At the DFT (PBEsol) level, TiTaGaC (P-3m1, trigonal) (in the unit cell of HfTaGaC) shows a minimum optical phonon frequency ω_min at the Γ point (imaginary modes negative) of 67.01 cm-1.

At the PET-MAD-S 1.6 (machine-learned potential) level, LiCu3TiTe4 (P-43m, cubic) ((111)-plane biaxial strain: +3%) shows a minimum optical phonon frequency ω_min at the Γ point (imaginary modes negative) of 55.93 cm-1.

At the DFT (PBEsol) level, Li5TlO4 (P2/m, monoclinic) shows a static εr of 23.3.

According to DFT (PBEsol), Zr2PdGa (P4/mmm, tetragonal) has a volume per atom of 17.8 Å3/atom.

At the PET-OMAD-S (machine-learned potential) level, AgGaCl3Br (P1, triclinic) shows a minimum optical phonon frequency ω_min at the Γ point (imaginary modes negative) of 30.98 cm-1.

According to PET-MAD-S 1.6 (machine-learned potential), MnRe3Ga4Si4 (I4mm, tetragonal) (uniaxially strained by +3% along [110], zero transverse strain) (remark: without LO-TO splitting) has a highest-frequency Γ mode without LO–TO splitting of 422 cm-1.

According to DFT (r2SCAN), L12 Ni3Fe (Pm-3m) (-3% uniaxial strain along [110], other dimensions held) has an average nearest-neighbour interatomic distance of 2.410 Å, a minimum distance from Fe to its nearest neighbors of 2.410 Å and a distance from Fe to its farthest first-shell neighbor of 2.485 Å.

At the AM05 level, Be2Cd3STe4 (R3m, rhombohedral) shows a mh* (harmonic average over directions) of 0.224 mₑ.